Simulation summary

crystal	symmetry	case	functional	result
PdNiSn2	P-3m1, trigonal	(11-20) surface plane, 8.0 Å film	optB86b-vdW	work function φ 4.6 eV
ordered Hg0.5Zn0.5Se	I-42d, tetragonal	-	WC	B_0 57 GPa
CaZnSbH	R-3m, rhombohedral	(11-20) surface plane, 6.5 Å film	HISS+SOC	VBM depth below vacuum 4.7 eV
YbPdCu4	F-43m, cubic	nickel substituting for copper (NiCu), 1 in 16	PET-OMat-S (machine-learned potential)	substitutional energy -0.2 eV
V	-	(0001) surface slab, about 11 Å thick	DFT-r2SCAN	density of electronic states g(E) within roughly 0.2 eV on either side of the Fermi level 1.458 states/eV per atom
Rb2MnCu2Te4	C2/m	-	DFT-PBEsol	density of electronic states g(E) within roughly 0.2 eV on either side of the Fermi level 0.371 states/eV per atom; spin polarisation near the Fermi level 54.59 %; highest spin magnetic moment among all atomic sites 3.606 Bohr magnetons
Hf5NbFe4	P4/mmm	-	DFT-r2SCAN	enthalpy of formation -0.1 eV atom⁻¹
PdAl	P213, cubic	-	HISS	density of electronic states g(E) within roughly 0.4 eV on either side of the Fermi level 0.222 states/eV per atom
LiScNiSi	F-43m, cubic	-	PBEsol0	calculated width of the largest electronic gap close to E_F 1.492 eV; calculated occupied-unoccupied gap 1.492 eV
AlB3P2As2	P3m1, trigonal	-	GFN1-xTB (tight binding)	density of electronic states g(E) within roughly 0.4 eV on either side of the Fermi level 0.048 states/eV per atom
NbSn2S3Se3	P3m1, trigonal	tellurium substituting for selenium (TeSe) (site 1 of 3), 1 in 12	r²SCAN+D3(BJ)	density of electronic states g(E) within roughly 0.4 eV on either side of the Fermi level 0.239 states/eV per atom
La3Pd2CuIn3	P-62m, hexagonal	(10-10) surface plane, 6.6 Å film	DFT-HSE06	work function φ 2.6 eV